RPBE-D3//r2SCAN+rVV10 predicts that Si(nPr)Cl3 adsorbed on amorphous Al2O3 with 7.2 OH per nm² (coverage 0.90 per nm², intact) (remark: not checked against measurements; one small patch, and a learned potential made the glass; the surface is metastable, as it has a lower form; at best metastable, as a reacted form is lower in r2SCAN+rVV10; a bond of the surface opens) has an energy of adsorption, negative when adsorption is favorable of -0.63 eV.
r²SCAN gives a Pbcn-phase HfO2 supercell with 3.12 Y and 3.12 Gd substituents per 100 cation sites and 1.56 charge-compensating vacancies per 100 O sites (fully relaxed, single Hf30YGdO63 SQS) (remark: not checked against measurements) a relative energy (polar Pca2_1 phase = 0) of 47.5 meV per formula unit.
scalar-relativistic ωB97M-V gives an isolated pair of neutral Cl and Br atoms (lowest electronic state found, relative to the separate atoms) (remark: not checked against measurements) a pair interaction energy at an interatomic distance of 0.5 Å of 1171.6 eV, a pair interaction energy at an interatomic distance of 0.6 Å of 651.1 eV, a pair interaction energy at an interatomic distance of 0.7 Å of 395.7 eV, a pair interaction energy at an interatomic distance of 0.8 Å of 256.7 eV, a pair interaction energy at an interatomic distance of 0.9 Å of 170.3 eV and a pair interaction energy at an interatomic distance of 1 Å of 112.5 eV.
PBEsol predicts that the band of the bend of OH bonded to two Hf (the lower in wavenumber of 2 such; one mode per cell) at the reacting site before the step O-H* + SiMe3Cl → O-SiMe3* + HCl on hydroxylated monoclinic HfO2(-111) with terminal and bridging OH densities of 2.3 and 2.3 nm⁻² respectively (lateral cell size 1.3 nm²) (remark: not checked against measurements; rough, from few k-points) has an infrared intensity per cell, sum of the two in-plane polarizations of 150 km/mol.
HSE06 ΔSCF on r2SCAN geometries predicts that a Ga atom (neighbours O at 1.82, 1.82, 1.86 and 1.87 Å; nearest metal Zn at 3.05 Å; 2.47 Å from the defect) at interstitial H (charge +1; as a hydroxyl; nearest metals Ga at 2.5 Å, Zn at 2.5 Å, Zn at 2.5 Å, Zn at 2.6 Å and Ga at 3.0 Å) in am-InGaZnO4 (remark: not checked against measurements; a learned potential made the glass; without the cell's charged background, about 0.2 eV higher per unit of positive charge) has a Ga 2p XPS binding energy shift vs. the mean over Ga atoms in the defect-free film of 0.38 eV.
transition-state theory on rev-vdW-DF2//r2SCAN+rVV10 gives the etch step *RuO3 + *Cl → RuO3Cl(g) (the Ru is an adatom, and takes Cl from the terrace) on Ru(0001) with 4.0×10¹⁴ Cl/cm² on its terrace (lateral cell area of 1.01 nm²) (remark: not checked against measurements; a higher saddle may lie on the way; a lower path may exist; a structure isn't fully relaxed; the products lie above the transition state) a log10 of the rate constant of the barrier-crossing step at 25 °C, with k in s⁻¹ of -3.6, a log10 of the rate constant of the barrier-crossing step at 250 °C, with k in s⁻¹ of 3.8 and a log10 of the rate constant of the barrier-crossing step at 600 °C, with k in s⁻¹ of 7.8.
r²SCAN gives Mn at the Rh/TiN coincidence phase boundary with (111) planes facing each other and Ti-terminated TiN (solute coverage 1 atom per 1.00 nm², 16:13 coincidence cell, 13.9° rotation, TiN strained -0.4% and -0.4%) (remark: not checked against measurements; an idealized interface, with no sites tried inside the TiN; the conductor would break within itself first) an E_seg^FS, solute from a bulk substitutional site in Rh to the TiN fracture surface (negative = binding) of 1.24 eV.
r²SCAN gives an O atom (neighbours Ga at 1.82 Å (which has 3 O), Ga at 1.87 Å (5 O), Ga at 1.89 Å (5 O); 3.2 Å from the defect) at an O vacancy (charge +1; the missing O was bonded to 3 Ga; nearest metals Ga at 1.8 Å, Ga at 1.9 Å, Ga at 2.2 Å, Ga at 3.4 Å and Ga at 3.5 Å) in am-Ga2O3 (remark: a learned potential made the glass; this form is never the stable one in HSE06) an integrated s spin density within the atom's PAW sphere of 0.005 electrons and a p spin population ρp inside the atom's PAW sphere of 0.038 electrons.
rev-vdW-DF2 predicts that the surface reaction *HCl → *Cl + *H on the Ir(111) surface already carrying 6.8 chlorine atoms per nm² (simulation cell of 1.03 nm² in the surface plane) (remark: not checked against measurements; an adsorbed state may be short-lived) has a reaction energy with each species adsorbed separately of -0.84 eV.
optB88-vdW//rev-vdW-DF2 gives SiI3N(C(CH3)(NCH3))(CH3) adsorbed on the nickel-terminated (100) surface of δ-phase Ni2Si (indexed with b < a < c) (remark: the same calculation in rev-vdW-DF2 missed its lab check on binding energies; a lower, chelated state may have been missed; some starts fell apart, so it may be short-lived) a harmonic ΔG_ads at 200 °C, 10 Pa of -0.49 eV, a harmonic ΔG_ads at 300 °C, 10 Pa of -0.15 eV and a harmonic ΔG_ads at 400 °C, 10 Pa of 0.18 eV.
PBE0-D3(BJ)//ωB97X-D3(BJ) predicts that gaseous MoO2(NH2)⁻ (singlet, anion of: amidodioxomolybdenum) has an electronic energy difference (triplet minus singlet) of 0.13 eV.
r²SCAN predicts that wurtzite AlN alloyed with Lu at 16.7% of the cation sites ((0001) epitaxial film, -1% biaxial strain, alloy modeled by one Al40Lu8N48 SQS) (remark: not checked against measurements) has an a-axis lattice parameter of 3.179 angstrom and a c-axis lattice parameter of 5.097 angstrom.